the gas-phase abstraction MoI4 + CH3 → MoI3 + CH3I
functional: r2SCAN-D4 on a saddle from the learned potential OrbMol-v2
remark: not checked against measurements; DFT didn't confirm this saddle
transition-state electronic energy relative to the separated reactants (quartet path): 26.7 kJ/mol

carbon dangling bond (three silicon neighbors) with added bromine near the interface between SiO2 and the polar faces of 4H-SiC, 0.9 Å deep in 4H-SiC, interface 2, C-face (000-1) 4H-SiC/SiO2
functional: DFT-r2SCAN
remark: one site in one model; the site was built around H, so may be tight; a lower structure may be missing; its depth differs with its charge; not checked against measurements
binding energy of Br relative to a free Br atom (positive if bound), charge state 0 before and after binding: 1.48 eV
bromine binding energy referenced to the isolated atom (ε_F = E_VBM of 4H-SiC, positive if favorable): 1.48 eV
bromine binding energy referenced to the isolated atom (Fermi energy at the center of the 4H-SiC bandgap, positive if favorable): 1.48 eV
Br binding energy relative to the gas-phase atom (positive when bound, electron chemical potential at the 4H-SiC CBM): 0.33 eV

the reaction Mo(N(CH3)2)4* → Mo(N(CH3)2)3* + N(CH3)2* on Mo(110) precovered with 14.3 Al per nm², 1.75 nm² cell
functional: r2SCAN+rVV10//rev-vdW-DF2
remark: the same calculation in rev-vdW-DF2 missed its lab check on clean surfaces' barriers; the path may rise further; only an estimate, as no saddle converged
activation energy from the adsorbed reactant: 0.56 eV
transition-state energy relative to the gas-phase reactant: -0.54 eV

a-In-Ga-O (cation ratio In:Ga = 1:2), O atom (bonded to 1 In and 2 Ga at 1.84 to 2.32 Å), quenched, defect-free, sample ID 3
functional: DFT-r2SCAN
remark: such values missed their lab check; a learned potential made the glass
¹⁷O quadrupole coupling C_Q (eQV_zz/h): 4.97 MHz
EFG asymmetry parameter η: 0.76